First-principles data

* Cr1 Os3 (P63/mmc, no. 194): r²SCAN largest atomic moment 1.37 μB, magnetisation 0.00 T, size of the spin polarisation at Fermi level 0.00 %, lead of parallel spins over the best other order -24 meV per magnetic atom